Computed values

compound	space group	case	functional	remark	result
MoPd2	I4/mmm	In substituting for Pd, 1 in 18	r2SCAN meta-GGA	-	lattice constant a 2.744 Å; lattice constant c 12.05 Å; mean distance from the doped site to its 12 nearest neighbours 2.818 Å; change in volume per atom 1.303 %
Ta3Ir2PdGaAlIn	Pm	-	PET-OMAD-S (machine-learned potential)	-	bulk modulus 206 GPa
monoclinic Sb$_{2}$SSeI$_{2}$	Pm, #6	2D form, 1L nanosheet	TASK	-	mean electron effective mass 0.47 m_e
monoclinic Nb$_{2}$WSi$_{3}$Ge$_{3}$	C2, #5	-	AM05	doubtful: it includes the strain energy of another functional's geometry	formation energy -0.44 eV/atom
tetragonal Mo$_{8}$Ru	I4/mmm, #139	-	HSE06 hybrid DFT	-	density of states within about 0.4 eV of the Fermi level 0.622 states/eV per atom
YbGa2Al2	I4/mmm	neutral Ga vacancy, 25-atom cell, from the pure elements	SOGGA	doubtful: it includes the strain energy of another functional's geometry	formation energy 0.99 eV
ZnMoF$_{6}$	-	Fe$_{Mo}$ center in a sheet, on 1 of 4 sublattice sites	r²SCAN+rVV10	-	net spin moment of the cell 10 μB; largest spin moment on one atom 4.178 μB
tetragonal Na$_{2}$AgCl$_{3}$(110) surface	I4/mmm, #139	thickness t = 11.1 Å	WC	-	ionization energy 5.43 eV
rhombohedral LiLa$_{2}$FeO$_{6}$	R-3, #148	P$_{Li}$ center, on 1 of 4 sublattice sites	HSE06 hybrid DFT	not the ground state; doubtful: it includes the strain energy of another functional's geometry	substitution energy -5.87 eV
tetragonal CaMgLa$_{2}$	P4mm, #99	O$_{i}^{0}$ center, 32-atom supercell, referenced to the pure elements	MACE-MPA-0 (machine-learned potential)	-	formation energy -5.41 eV
monoclinic RbGaP(010) surface	C2/m, #12	thickness t = 9.9 Å	N12-SX	-	calculated band gap 1.01 eV
hexagonal In$_{3}$P$_{2}$As	P6$_{3}$mc, #186	V$_{P}^{0}$ center (site 1 of 2), 36-atom supercell, referenced to the pure elements	r2SCAN meta-GGA	-	formation energy 2.92 eV
monoclinic AgCu	P2$_{1}$/m, #11	-	DFT (PBEsol)	-	density of states within about 0.2 eV of the Fermi level 0.275 states/eV per atom
CaWO4	I41/a	Mn substituting for W, 25% Mn	AM05	doubtful	calculated widest gap near the Fermi level 1.808 eV
tetragonal ScGe$_{2}$TaO$_{8}$	I-4, #82	W$_{Ta}$ center, on 1 of 4 sublattice sites	HSE06 hybrid DFT	-	substitution energy 4.04 eV
tetragonal SrMg$_{2}$Sn$_{2}$	P4/nmm, #129	V$_{Mg}^{0}$ center (4-fold site), 30-atom supercell, referenced to the pure elements	MACE-MPA-0 (machine-learned potential)	-	formation energy 1.27 eV